Calculated properties

DD-PBE0 on HSE06 geometries run on 4H-silicon carbide [No. 186], Mg substituting for Si complexed with antisite Si on the C sublattice, 4H polytype, charge -1, spin 1/2, on the quasi-cubic site of C and the quasi-cubic site of Si, about C3v symmetry, nucleus: C with 4 Si at 1.87 to 1.90 Å, 3.26 Å from the atom with the most spin, mean of 3 alike finished: A_iso(¹³C) = 13.9 MHz, dipolar part of the ¹³C hyperfine interaction, (A∥ − A_iso)/2 = 2.69 MHz, net spin within the atom's Voronoi cell = 0.027 electrons